Computed values

Formula, Space group, System, Method, Result
monoclinic Al3As2Ga2P3(0 1 0), "Cm, #8", 3.9 Å film, DFT (PBE), electron affinity 3.56 eV
HfZrS2Se2, P2/m, -, PBE+D3(BJ), effective mass of electrons 0.40 mₑ